Computed values

compound & space group & theory & remark & E$_{form}$ [eV atom⁻¹] \\
\hline
CsAsO$_3$ & No. 59 & r²SCAN & - & -1.44 \\
Sc$_2$RuPd & No. 123 & PET-OMat-S (machine-learned potential) & - & -0.78 \\
Li$_4$AgNI$_2$ & No. 71 & rev-vdW-DF2 & - & -0.86 \\
Ru$_2$HfGe$_2$ & No. 139 & HSE06 & - & -0.55 \\
Al$_2$CTe & No. 122 & SCAN & doubtful: it includes the strain energy of another functional's geometry & -0.26 \\
LiYPdSn & No. 216 & PBEsol & - & -0.86 \\
Zr3Pd4As4 & I-42m & LDA & - & -0.73 \\
CaBePH & No. 156 & HSE06 & - & -0.85 \\